Calculated properties

Task: estimate the HSE06 hybrid DFT result for Cd1 Mg2 O4 Sn1 (Imm2) (remark: doubtful: it includes the strain energy of another functional's geometry).
Answer: formation energy -1.7 eV/atom

Q: What does GGA-PBEsol give for Ag2 Ga4 In1 (C2/m)?
A: The formation energy is 0.0 eV/atom.

Task: estimate the GGA-PBEsol result for Ca4 Hg1 Pb2 (R-3m).
Answer: formation energy -0.6 eV/atom

Task: estimate the HSE06 hybrid DFT result for Cd4 Pb1 S1 Se4 (R3m) (remark: doubtful: it includes the strain energy of another functional's geometry).
Answer: formation energy -0.6 eV/atom

Q: What does RPA@r2SCAN give for Re1 Ta2 (I4/mmm)?
A: The formation energy is -0.4 eV/atom.

Q: What does SevenNet-0+D3(BJ) (machine-learned potential) give for As6 N1 P1 Sn4 Zn4 (P1)?
A: The formation energy is -0.1 eV/atom.

Q: What does HSE06 hybrid DFT give for YCuHf2N4 (Cmcm) (remark: doubtful: it includes the strain energy of another functional's geometry)?
A: The formation energy is -1.4 eV/atom.

Q: What does GGA-PBEsol give for La1 O3 Y1 (R-3) (R-3-ordered, unlike-pair fraction 56%)?
A: The formation energy is -3.6 eV/atom.